r2SCAN+rVV10 gives Sr2AgPbCl8 [P-1] an electron effective mass mn* (density of states) of 7.3 m_0, a NC (300 K) of 4.9e+20 per cm³, a ΔE to next CB (same spin) of 3.11 eV, an effective mass (holes) of 26 m_0, an effective hole mass for density of states calculations of 12 m_0 and an effective density of states in the valence band at 300 K of 1e+21 per cm³.